rev-vdW-DF2 predicts that the formation of B* and Me-amd* from BN(C(CH3)(NCH3))(CH3)* on the (111) facet of Cu (Me-amd: N,N'-dimethylacetamidinate) (remark: not checked against measurements) has a reaction energy (each species adsorbed separately) of 1.90 eV. r2SCAN+rVV10 gives the etch step F2(g) → F (on 1 Hf and 1 O) + F (on 2 Hf) (F2 breaking its F-F bond) on adsorbate-free m-HfO2(001) (1.06 nm² cell) (remark: not checked against measurements; the surface is metastable, as it has a lower form) a reaction energy (from the separated reactants to the product) of -4.07 eV. RPBE//rev-vdW-DF2 predicts that the surface reaction cyclo[CCHCHCHCHCH](a) → CHCHCHCHCCH(a) on the Mo(111) facet (remark: not checked against measurements) has a reaction energy (each species adsorbed separately) of -0.40 eV. r2SCAN+rVV10//rev-vdW-DF2 gives the reaction CH3CH2C(O)CHCHCHC* → CH3CH2C(O)CHCCHC* + H* on Ru(0001) (remark: not checked against measurements) a reaction energy (each species adsorbed separately) of -0.30 eV. HSE06-D3(BJ)//r2SCAN+rVV10 gives the etch step *Al + *OH + HF(g) + HF(g) → *Al-F + HF(g) + H2O(g) (HF turning OH into H2O, with a second HF as the proton's relay) on AlN(0001), with OH on three in four of the top Al atoms and H2O on the rest (1.00 nm² cell) (remark: not checked against measurements; the polar slab has an unscreened field; the surface is metastable, as it has a lower form) a reaction energy (from the separated reactants to the separated products, at the best site found) of -0.47 eV. RPBE//rev-vdW-DF2 predicts that the reaction CH2N* → HCN* + H* on Al-terminated RuAl(100) (remark: not checked against measurements) has a reaction energy (each species adsorbed separately) of 0.64 eV. rev-vdW-DF2//r2SCAN+rVV10 predicts that the reaction butanal → C4H7O* + H* (by C-H scission, with the H going to the surface's N) on clean (100) surface of TiN (1.16 nm² cell) (remark: not checked against measurements) has a reaction energy (from the separated reactants to the adsorbed products) of -0.56 eV. optB88-vdW//rev-vdW-DF2 predicts that the reaction between the adsorbates Ti(N(CH3)2)2Cl2 and AlCl3 that leaves Ti(N(CH3)2)2Cl and AlCl4 bound to the aluminum-terminated (110) face of Al3Ti (remark: this method puts whole depositions too far uphill) has a reaction energy (each species adsorbed separately) of 0.49 eV. HSE06-D3(BJ)//r2SCAN+rVV10 gives the etch step *Zn + *OH + HF(g) → *Zn-F + H2O(g) (HF turning OH into H2O; once the site has reacted with 1 HF) on clean (10-10) face of ZnO in the wurtzite structure (1.34 nm² cell) (remark: not checked against measurements) a reaction energy (from the separated reactants to the separated products) of -0.07 eV. rev-vdW-DF2//r2SCAN+rVV10 predicts that the etch step CH3F(g) → CH3 (on 1 Si) + F (on 1 Si) (CH3F breaking its C-F bond) on clean Si(100)-p(2×2) with buckled dimers (1.18 nm² cell) (remark: not checked against measurements; its electronic state is in doubt) has a reaction energy (from the separated reactants to the product, at the best site found) of -3.38 eV. RPBE//rev-vdW-DF2 gives the reaction Hf(N(CH3)2)* + H* → Hf* + HN(CH3)2* on Si-terminated HfSi(210) (axes b < c < a) (remark: this method puts whole depositions too far uphill) a reaction energy (each species adsorbed separately) of 0.41 eV. rev-vdW-DF2 gives the decomposition of adsorbed SiHOCH(CH2N(CH3)2)(CH3) to adsorbed SiOCH(CH2N(CH3)2)(CH3) and adsorbed H over Ni(111) (remark: not checked against measurements) a reaction energy (each species adsorbed separately) of -0.39 eV. r2SCAN+rVV10//rev-vdW-DF2 gives the surface reaction Ir(CH2CHCH2)3(ads) + O(ads) → Ir(CH2CHCH2)2(CH2CHCH)(ads) + OH(ads) on Ir(211) (remark: this method puts whole depositions too far uphill) a reaction energy (each species adsorbed separately) of -0.50 eV. r2SCAN on r2SCAN+rVV10 geometries gives the reaction Si-H + CH3OH → Si-OCH3 + H2 of one molecule with one Si-H bond in hydrogenated silicon nitride glass (SiN:H, H atomic fraction 20%) represented by Si44N62H26 (at one 1.47 Å bond picked as typical, with the attacked Si bonded to H at 1.47, N at 1.69, N at 1.70 and N at 1.71 Å, and the leaving H to 1 Si) (remark: the same calculation in r2SCAN+rVV10 missed its lab check on reaction energies; the glass is a bond-switching model) a reaction energy (from the free gas and the empty glass, with the by-product removed to the gas, negative if favourable) of -0.17 eV. ωB97M-V//r2SCAN+rVV10 predicts that the reaction Ru(PhEt)(Et-chd·H)* + H2 → RuH(PhEt)(Et-chd·H)* + H* (with that H on an atom that held the fragment) on amorphous SiO2 with 4.1 OH per nm², carrying the product of O-H* + Ru(PhEt)(Et-chd) → O-Ru(PhEt)(Et-chd·H)* (1.45 nm² cell) (remark: not checked against measurements; a product has no bond to the surface, and might desorb; one patch of a glass that a learned potential made; other bonds change too; the precursor's own reaction is doubtful; the slab has a lower form) has a reaction energy (from the separated reactants to the adsorbed products) of -0.36 eV. rev-vdW-DF2 gives the reaction CH3NH2(a) → CH2NH2(a) + H(a) on RhSi(011) in the MnP structure with Si termination (axes b < a < c) (remark: not checked against measurements) a reaction energy (each species adsorbed separately) of 0.54 eV.